Cu2MgSnS4 (Pmn21), neutral Cu vacancy by r2SCAN => change in total supercell magnetisation on introducing a vacancy 0.00 Bohr magnetons
Mg2Pd5Cu (No. 55) by r2SCAN => ΔHf -0.47 eV per atom
calcium tetraboride (No. 62) by r2SCAN => ΔHf -0.39 eV per atom
NiInSb (No. 216), (111) face by r2SCAN => r2SCAN energy change on adsorption of H2O without dissociation -0.21 eV
CuSbSe (No. 62), elements: Sb and Se by r2SCAN => minimum Sb/Se site-exchange energy 1.11 eV
TlCu3S2 (No. 12) by r2SCAN+rVV10 => ρ 7.25 g/cm3, E_hull (compound itself excluded from the hull) 8 meV/atom, cohesive energy of the solid 3.77 eV per atom
Y2InAl2 (No. 65) by r2SCAN => volume per atom 23.1 Å^3/atom
PbSe2 (I4/mcm) by r2SCAN+rVV10 => shear modulus μ 22 GPa, E 59 GPa
Ca2PtN2 (No. 71) by HSE06 => theoretical energy band gap 0.71 eV
orthorhombic BTO, wavelength: 589 by HSE06 with independent particles, at 589 nm => refractive index n at 589 nm from the HSE06 band structure (below the direct band gap) 2.20, Δn at 589 nm (HSE06 bands, for hν < direct Eg) 0.076
spinel magnesium gallate by r2SCAN => shear modulus μ 85 GPa, E 222 GPa
SrCa3La2Sb2O12 (No. 1), (1-11) face by r2SCAN => surface energy per unit area 1.32 J m⁻²